Task: estimate the PBEsol result for O diffusion along the Σ5 (001) twist grain boundary in fcc Ir (remark: the same calculation in r2SCAN missed its lab check).
Answer: migration barrier of the interstitial O (along [310]) 1.63 eV and migration barrier of the interstitial O (along [-130]) 1.63 eV

Task: estimate the r²SCAN+rVV10 result for Y-doped polar orthorhombic HfO₂ (Pca2₁) with Y on 6.25% of cation sites and charge-compensating vacancies on 1.56% of O sites (in-plane lattice fixed to the polar phase's (111) plane at 0% biaxial strain, most stable orientation of this phase, one Hf₃₀Y₂O₆₃ special quasirandom structure).
Answer: mean Bader charge of Y 2.24 e, mean Bader charge of Hf 2.73 e and mean Bader charge of O -1.37 e

Q: What does r²SCAN give for a Zn atom (bonded to 5 O; 3.68 Å from the defect) at interstitial H (charge +1; as a hydroxyl; nearest metals Ga at 2.4 Å, Ga at 2.5 Å, Ga at 2.5 Å, Zn at 3.0 Å and Ga at 3.1 Å) in a-Ga-Zn-O (cation ratio Ga:Zn = 5:1) (remark: such values missed their lab check; a learned potential made the glass)?
A: The quadrupole coupling C_Q of ⁶⁷Zn is 16.1 MHz and the field-gradient asymmetry η is 0.36.

Q: What does r²SCAN molecular dynamics give for one impact of a neutral 15 eV Ar atom on clean W(110) dosed with 14.2 F atoms per nm² (θin = 0°, aimed 0.1 Å from the topmost atom, here F, along a line 0.08 Å from F 1.6 Å above the top and 1.37 Å from W in the top level, surface at 0 K, depth below the host's top atom, negative if above) (remark: one trajectory, not a mean)?
A: The depth of the projectile (at 75.9 fs) is -3.49 Å and the depth of the projectile (at 92.2 fs) is -4.05 Å.

Task: estimate the HSE06 ΔSCF on r²SCAN+rVV10 geometries result for a Cl atom (in Cl3HMoO; bonded to Mo) of the adsorbed product of the step O-MoCl4* + H2O → O-MoCl3(OH)* + HCl (earlier: MoCl5 binds at O-H and loses Cl as HCl) on hydroxyl-covered monoclinic HfO₂(-111) with OH densities of 2.3 nm⁻² (terminal) and 2.3 nm⁻² (bridging) (at a coverage of 0.76/nm²) (remark: its lab check passed, but had no case like this; the product may have lower forms).
Answer: core-level Cl 2p3/2 binding energy (from the vacuum level of the adsorbate-free surface, calibrated to one measured line) 203.74 eV

Q: What does rev-vdW-DF2//r²SCAN+rVV10 give for the removal of one surface atom as Zr(g) on O adsorbed on clean ZrN(100), coverage 7.2 nm⁻² (lateral cell area of 0.84 nm²) (remark: not checked against measurements; a rebuilt layer, which a real surface needn't reach; an upper bound; the slab may be too thin)?
A: The removal energy (at the easiest site found, with any ligands taken from the surface) is 11.19 eV.

Q: What does r²SCAN on r²SCAN+rVV10 geometries give for an isolated GaN(0001) slab of 6 cation planes built from the P6_3mc wurtzite phase (2×2 cell, adsorbates: NH₂⁻ (positive face) and H⁺ (negative face), coverage 4 per 35 Å² on each face) (remark: not checked against measurements; unsure, as the film's gap is nearly or fully closed in r2SCAN+rVV10; sensitive to the arrangement of H)?
A: The vacuum level at the polarization's positive face minus that at its negative face is 3.69 eV.

Q: What does optB88-vdW//rev-vdW-DF2 give for the reaction Al(C2H5)(acac)* → Al(acac)* + C2H5* on Al/Ru-terminated RuAl(110) (acac: acetylacetonate) (remark: this method puts whole depositions too far uphill)?
A: The reaction energy (each species adsorbed separately) is 0.29 eV.

Q: What does r²SCAN ΔSCF on r²SCAN+rVV10 geometries give for a Zn atom (in C2H5Zn; bonded to C, and to 2 O of the surface) of the adsorbed product of the step O-H* + ZnEt2 → O-ZnEt* + C2H6 on hydroxylated hexagonal (wurtzite) ZnO(10-10) with terminal OH at 3.0, bridging OH at 3.0 and H₂O at 3.0 per nm² (at a coverage of 0.75/nm²) (remark: not checked against measurements; the product may have lower forms)?
A: The core-level Zn 2p3/2 binding-energy shift (relative to Zn bonded to 2 C in gaseous ZnEt2) is -1.73 eV, the initial-state part of the Zn 2p3/2 shift (relative to Zn bonded to 2 C in gaseous ZnEt2) is -0.67 eV and the final-state (screening) part of the Zn 2p3/2 shift (relative to Zn bonded to 2 C in gaseous ZnEt2) is -1.06 eV.

Q: What does PBEsol ΔSCF on r²SCAN+rVV10 geometries give for an N atom (in C8H20N2OTa; bonded to C and Ta) of the adsorbed product of the step O-Ta(NtBu)(NEt2)2* + H2O → O-Ta(NtBu)(NEt2)(OH)* + HNEt2 (earlier: Ta(NtBu)(NEt2)3 binds at O-H and loses NEt2 as HNEt2) on amorphous InGaZnO₄ surface at a coverage of 6.9 OH per nm² (at a coverage of 0.86/nm²) (remark: not checked against measurements; one small patch, and a learned potential made the glass; the surface is metastable, as it has a lower form; the product may have lower forms)?
A: The core-level N 1s binding-energy shift (relative to N bonded to C and Ta in gaseous Ta(NtBu)(NEt2)3) is -0.76 eV.

Q: What does PBEsol on HSE06 geometries give for the complex formed by an iron substitutional on gallium and a magnesium substitutional on gallium in β-gallium oxide (charge +1, spin 3/2, on the Ga site with 6 O at a mean 2.00 Å and the Ga site with 6 O at a mean 2.00 Å, about C1 symmetry, nucleus: O with 1 Fe at 1.83 Å and 2 Ga at 1.91 to 2.05 Å, 1.83 Å from the atom with the most spin) (remark: the ground state is unsure)?
A: The isotropic ¹⁷O hyperfine coupling a is -4.75 MHz, the axial ¹⁷O hyperfine coupling b (A∥ = a + 2b) is 5.57 MHz, the quadrupole coupling eQVzz/h of ¹⁷O is -4.79 MHz and the net spin on the atom (in its Voronoi cell) is 0.141 electrons.

Q: What does HISS give for W_Ga with added H near the a-Al₂O₃/a-InGa₃Zn₂O₈ interface (z = 6.4 Å into amorphous InGa₃Zn₂O₈, with z = 0 at interface 1) (remark: one site in one model; shallow levels aren't counted; includes a wider rearrangement of the stack)?
A: The stable charge with the Fermi level at the VBM of amorphous InGa3Zn2O8 is 4 e and the stable charge with the Fermi level at the CBM of amorphous InGa3Zn2O8 is 3 e.

Q: What does r²SCAN-D4//ωB97X-D3(BJ) give for the gas-phase dissociative ionization e⁻ + Pd(NH2)(hfac) → Pd(hfac)⁺ + NH2 + 2 e⁻ (hfac: hexafluoroacetylacetonato) (remark: not checked against measurements)?
A: The thermochemical threshold energy at 0 K is 10.65 eV.

Task: estimate the LDA result for the 12-formula-unit anatase TiO₂ cell containing 2 Dy_Ti and 1 oxygen vacancy (V_O) (most stable configuration found, fully relaxed cell, P1 symmetry, ideal anatase axes with a ≤ b) (remark: the same calculation in r2SCAN+rVV10 missed its lab check; the anatase cell may be better seen as another phase, as it has trigonal-prismatic sites; the anatase cell is partly reconstructed).
Answer: soft-mode frequency along c 374 cm-1 and soft-mode share of the ionic permittivity along a 0.06

Q: What does harmonic transition-state theory on optB88-vdW//rev-vdW-DF2 give for CHOH* dissociation to CH* + OH* on Ni₂Al₃(10-11)-Al (remark: the same calculation in rev-vdW-DF2 missed its lab check on barriers)?
A: The log10 of the forward rate constant in s⁻¹ (200 °C) is 11.4, the log10 of the forward rate constant in s⁻¹ (300 °C) is 11.8, the log10 of the forward rate constant in s⁻¹ (400 °C) is 12.0 and the log10 of the backward rate constant in s⁻¹ (300 °C, per site at unit coverages) is -13.5.

Task: estimate the harmonic transition-state theory on optB88-vdW//rev-vdW-DF2 result for SiH₃CH₃(ads) → SiH₂CH₃(ads) + H(ads) on Si-terminated NiSi₂(111), CH₂CHCH₂-precovered at 5.2 nm⁻² (simulation cell of 1.15 nm² in the surface plane) (remark: the same calculation in rev-vdW-DF2 missed its lab check on clean surfaces' barriers; the layer has a lower arrangement that the search missed; the surface itself rearranges; the search may have missed a lower arrangement of the layer).
Answer: log10 of the reaction probability per collision from the gas (300 °C, if the layer doesn't block it) -14.2